According to HSE06 ΔSCF on r2SCAN+rVV10 geometries, a surface Hf atom (bonded to 5 O, and to F of the adsorbate; 1.4 Å below the adsorbate-free surface's top heavy atom) beside intact adsorbed CHF3 on clean monoclinic HfO<sub>2</sub>(001) slab (adsorbed at an areal density of 0.95/nm²) (remark: its lab check passed, but had no case like this; the surface is metastable, as it has a lower form; its calibration, in a metal, may not carry over; a bond of the surface opens; less sure for a transition metal in a compound) has an E<sub>B</sub>(Hf 4f7/2) (adsorbate-free surface E<sub>vac</sub> = 0, calibrated to one experimental line) of 22.40 eV.
At the rev-vdW-DF2 level, HCHO* dissociation to CH<sub>2</sub>* + O* on CH<sub>2</sub>CHCHCH<sub>2</sub>/Ru(0001) with 2.0 CH<sub>2</sub>CHCHCH<sub>2</sub> species/nm² (lateral cell area: 1.02 nm²) (remark: this method missed its lab check on clean surfaces' barriers; any barrier to entering the layer is left out) shows an E<sub>a</sub>,app (from the gas-phase reactant) of -0.54 eV.
According to harmonic transition-state theory on optB88-vdW//rev-vdW-DF2, the reaction Rh(acac)(cod)* → Rh(CH3C(O)CHC(CH2)O)(cod)* + H* on Rh(111) precovered with 7.6 O per nm² (1.57 nm² cell, acac: acetylacetonate, cod: 1,5-cyclooctadiene) (remark: the same calculation in rev-vdW-DF2 missed its lab check on clean surfaces' barriers; the layer has a lower arrangement that the search missed; the layer rearranges into a higher form than its reference, and a lower one may exist; the search may have missed a lower arrangement of the layer; any barrier to entering the layer is left out; may be too fast, as any rise to the separated fragments isn't counted) has a log10(reaction probability per collision from the gas) at 300 °C, site blocking by the layer ignored of 0.0.
According to HSE06, a V_O–H complex near the m-HfO<sub>2</sub>(001)/a-SiO<sub>2</sub> interface (in the amorphous SiO<sub>2</sub>, 0.6 Å away from interface 1) (remark: one site in one model; the passivant doesn't stay bonded at the defect; a nearby site is lower; a lower state of another sort isn't counted; includes a wider rearrangement of the stack; not checked against measurements) has a binding energy (positive if bound) relative to interstitial H 3.2 Å into the amorphous SiO2 (Fermi level at the VBM of monoclinic HfO2) of -1.33 eV and a binding energy (positive if bound) relative to interstitial H 3.2 Å into the amorphous SiO2 (Fermi level at mid-gap of monoclinic HfO2) of -1.33 eV.
At the transition-state theory with Eckart tunneling on ωB97M-V//ωB97X-D3(BJ) level, the gas-phase ligand exchange PtH(CH3)2Cp + AlH3 → PtH2(CH3)Cp + AlH2(CH3) (remark: not checked against measurements) shows a base-10 logarithm of the high-pressure-limit probability of reaction per collision at 100 °C of -10.0, a base-10 logarithm of the high-pressure-limit probability of reaction per collision at 200 °C of -8.9, a base-10 logarithm of the high-pressure-limit probability of reaction per collision at 300 °C of -8.2 and a base-10 logarithm of the high-pressure-limit probability of reaction per collision at 400 °C of -7.6.
According to r²SCAN, I at an interstitial site in orthorhombic NiSi in No. 62 (I on the Si site with the host atom pushed off it, p(I2) = 1 bar, assuming no compound formation) (remark: not checked against measurements; the lowest interstitial has a host atom off its site, which may take a high barrier to reach; the small cell strains the interstitial, raising its energy) has a base-10 logarithm of the solid solubility of iodine at 100 °C in atoms per matrix atom of -98.5, a base-10 logarithm of the solid solubility of iodine at 400 °C in atoms per matrix atom of -56.8 and a base-10 logarithm of the solid solubility of iodine at 800 °C in atoms per matrix atom of -37.4.
At the ωB97X-D3(BJ) level, gas-phase HCl activation by Ru(CH<sub>2</sub>CHCH<sub>2</sub>)<sub>2</sub> through oxidative addition to yield RuH(CH<sub>2</sub>CHCH<sub>2</sub>)<sub>2</sub>Cl (remark: a species has a lower, rearranged form) shows a net atomic charge of Ru in the product from Hirshfeld population analysis of 0.40 e.
At the r²SCAN level, an O atom (bonded to 2 Ga and 1 Zn; 3.37 Å from the defect) at an O vacancy holding two H (charge 0; as two H on metals; the missing O was bonded to 2 Ga and 1 Zn; nearest metals Ga at 1.7 Å, Zn at 2.6 Å, Ga at 2.6 Å, Ga at 3.1 Å and Ga at 3.1 Å) in amorphous indium gallium zinc oxide with an atomic ratio of In:Ga:Zn = 1:2:1 (remark: not checked against measurements; a learned potential made the glass; includes a lasting rearrangement of the glass; with the core hole its sign may differ) shows a ΔE<sub>B</sub>(O 1s, initial state) with respect to the pristine-film O average of 0.05 eV and an initial-state ΔBE(O 1s) vs. the same atom without the defect of 0.17 eV.
At the LAK ΔSCF on r2SCAN geometries level, an O atom (neighbours Ga at 1.90 Å (which has 4 O), Zn at 2.06 Å (4 O), In at 2.10 Å (6 O), In at 2.45 Å (6 O); 3.74 Å from the defect) at interstitial H (charge -1; as H on metal; nearest metals Zn at 1.7 Å, In at 1.8 Å, In at 2.8 Å, In at 2.8 Å and Ga at 3.4 Å) in amorphous In-Ga-Zn oxide (In:Ga:Zn = 3:1:2) (remark: not checked against measurements; a learned potential made the glass; usually not the lowest form at this charge; without the cell's charged background, about 0.2 eV higher per unit of positive charge) shows an O 1s chemical shift in binding energy, referenced to the average of all O sites in the defect-free film of -0.26 eV.
According to HSE06, Be on Y's site in rhombohedral YOF in R-3m has a Be–O nearest-neighbour bond length for charge -1 of 1.60 Å and a Be dopant offset from the lattice site at q = -1 of 1.04 Å.
According to LAK on r2SCAN geometries, an O atom (bonded to 2 In and 2 Ga; 3.61 Å from the defect) at an O vacancy with one H 4.0 Å away (charge +1; as H on metal; the missing O was bonded to 1 In and 2 Zn; the metals nearest to the vacant site are Zn at 1.8 Å, In at 2.2 Å, Zn at 2.3 Å, In at 2.8 Å and Ga at 3.1 Å) in InGaZnO<sub>4</sub> quenched into the amorphous state at 270 K ps⁻¹ (remark: such values missed their lab check; a learned potential made the glass; includes a lasting rearrangement of the glass) has a C_Q(¹⁷O) of 1.65 MHz.
At the r2SCAN+rVV10 level, a single Co adatom on the Mo(110) surface whose outermost layer is one-quarter Au (remark: this method missed its lab check on metal adatoms; functionals disagree on its spin; the added element's arrangement is assumed) shows a ΔE<sub>ads</sub> from the free atom (negative = exothermic) of -4.199 eV.
According to r²SCAN, decohesion between adjacent (001) planes in tetragonal ZrO<sub>2</sub> in No. 137 (tetragonal polymorph, symmetric O termination, cut between layers 0.56 Å apart) (remark: on a k-mesh that may miss the band edges) has a calculated E<sub>g</sub> with the two halves rigidly pulled apart by 1.4 Å of 3.99 eV, a calculated E<sub>g</sub> with the two halves rigidly pulled apart by 1.9 Å of 4.02 eV, a calculated E<sub>g</sub> with the two halves rigidly pulled apart by 2.6 Å of 3.99 eV and a calculated E<sub>g</sub> with the two halves rigidly pulled apart by 3.6 Å of 3.96 eV.
According to ωB97M-V/C-PCM//B3LYP-D4, the aqueous cleavage of the Si-Si bond of Si(OH)F-Si on an edge of a ten-atom silicon cage capped with H, as on a (100) face (a cluster model of silicon), by OH⁻ with N(CH<sub>3</sub>)<sub>4</sub>⁺ (3 extra explicit H2O, [preassociated etchant] = 1 M, associative mechanism) (remark: this method missed its lab check; the change with temperature is unreliable) has a log10 of the per-bond transition state theory rate in s⁻¹ at 80 °C with 1 M preformed etchant complex of 5.1.
According to r2SCAN with semicore states, an O atom (bonded to 4 In at 2.15 to 2.34 Å) in amorphous In-Zn mixed oxide with a molar In-to-Zn ratio of 5:1 (pristine structure from quench run 4) (remark: such values missed their lab check; a learned potential made the glass) has a C_Q(¹⁷O) of 1.90 MHz.
At the binary-encounter-Bethe (BEB) theory on G0W0 levels//ωB97X-D3(BJ) level, gaseous GeMe3(StBu) (name: (tert-butanethiolato)trimethylgermane) (remark: not checked against measurements) shows a total EI cross section (10 eV) of 0.398 Å², a total EI cross section (12 eV) of 1.62 Å², a total EI cross section (15 eV) of 4.80 Å², a total EI cross section (20 eV) of 11.9 Å², a total EI cross section (30 eV) of 21.5 Å² and a total EI cross section (50 eV) of 28.6 Å².